DFT results

Within PBE0, the Hf–Hf complex (Hf_Ge–Hf_Ge) in quartz-type GeO2 is found to have a (+/0) CTL above the VBM of 1.24 eV.

Sr and Zn on each other's sites in SrZnO2 [Pnma] (charge: 0) was studied in r2SCAN, where its total energy change on exchanging the positions of two nearby atoms equals 2.64 eV.